Computed values

| formula | space group | functional | remark | result |
|---|---|---|---|---|
| InAu3 | Fm-3m | PET-MAD-S 1.6 (machine-learned potential) | - | elastic stiffness coefficient c11 91.35 GPa; elastic stiffness coefficient c12 111.2 GPa; elastic stiffness coefficient c44 29.23 GPa |
| PbSnCO | P3m1 | LDA | - | elastic stiffness coefficient c11 162.6 GPa; elastic stiffness coefficient c12 51.14 GPa; elastic stiffness coefficient c13 32.89 GPa; elastic stiffness coefficient c33 71.53 GPa; elastic stiffness coefficient c44 -51.90 GPa |
| Mn3Ni5 | Im-3m | MEAM (force field) | - | elastic stiffness coefficient c11 121.3 GPa; elastic stiffness coefficient c12 184.4 GPa; elastic stiffness coefficient c44 102.4 GPa |
| Ni | Im-3m | GGA-PBEsol | doubtful: the cell is unstable against strain in DFT | elastic stiffness coefficient c11 167.1 GPa; elastic stiffness coefficient c12 249.5 GPa; elastic stiffness coefficient c44 175.6 GPa |
| GaSbP2 | P-4m2 | PET-OMAD-S (machine-learned potential) | doubtful: the cell is unstable against strain in DFT | elastic stiffness coefficient c11 68.94 GPa; elastic stiffness coefficient c12 23.39 GPa; elastic stiffness coefficient c13 45.98 GPa; elastic stiffness coefficient c33 126.1 GPa; elastic stiffness coefficient c44 -21.86 GPa |
| HfSi4Ge5 | I-4m2 | SevenNet-0 (machine-learned potential) | - | elastic stiffness coefficient c11 104.9 GPa; elastic stiffness coefficient c12 55.19 GPa; elastic stiffness coefficient c13 71.03 GPa; elastic stiffness coefficient c33 125.9 GPa; elastic stiffness coefficient c44 -18.12 GPa |
| Cd2SbBr | R-3m | PET-OMat-S (machine-learned potential) | - | elastic stiffness coefficient c11 35.90 GPa; elastic stiffness coefficient c12 38.55 GPa; elastic stiffness coefficient c13 23.09 GPa; elastic stiffness coefficient c33 51.26 GPa; elastic stiffness coefficient c44 4.04 GPa |
| B2 TaRu | - | r²SCAN | doubtful: the cell is unstable against strain in DFT | elastic stiffness coefficient c11 116.7 GPa; elastic stiffness coefficient c12 346.8 GPa; elastic stiffness coefficient c44 87.32 GPa |
| Cu | I4/mmm | MACE-MPA-0 (machine-learned potential) | doubtful: the cell is unstable against strain in DFT | elastic stiffness coefficient c11 111.9 GPa; elastic stiffness coefficient c12 144.2 GPa; elastic stiffness coefficient c13 123.0 GPa; elastic stiffness coefficient c33 148.8 GPa; elastic stiffness coefficient c44 85.65 GPa |
| TiSi2 | Fm-3m | PET-OMat-S (machine-learned potential) | doubtful: the cell is unstable against strain in DFT | elastic stiffness coefficient c11 35.26 GPa; elastic stiffness coefficient c12 128.6 GPa; elastic stiffness coefficient c44 3.70 GPa |
| SrAl2TiO6 | P4/mmm | rigid-ion Morse (force field) | - | elastic stiffness coefficient c11 207.1 GPa; elastic stiffness coefficient c12 224.2 GPa; elastic stiffness coefficient c13 131.5 GPa; elastic stiffness coefficient c33 314.6 GPa; elastic stiffness coefficient c44 36.43 GPa |
| cubic Ag2O | - | PET-OMAD-S+D3(BJ) (machine-learned potential) | - | elastic stiffness coefficient c11 88.74 GPa; elastic stiffness coefficient c12 98.06 GPa; elastic stiffness coefficient c44 -5.64 GPa |